According to HSE06 + spin-orbit coupling, conduction electrons in La₂OS₂ (P2₁/c, monoclinic) has a highest power factor normalised by the relaxation time at 300 K of 13 ×10¹⁰ W/(m K² s), a highest power factor normalised by the relaxation time at 600 K of 25 ×10¹⁰ W/(m K² s) and a highest power factor normalised by the relaxation time at 900 K of 31 ×10¹⁰ W/(m K² s). According to HSE06 + spin-orbit coupling, conduction electrons in Cd₄TeSe₃ (Pmm2, orthorhombic) has a highest power factor normalised by the relaxation time at 300 K of 1.3 ×10¹⁰ W/(m K² s), a highest power factor normalised by the relaxation time at 600 K of 3.5 ×10¹⁰ W/(m K² s) and a highest power factor normalised by the relaxation time at 900 K of 6.3 ×10¹⁰ W/(m K² s).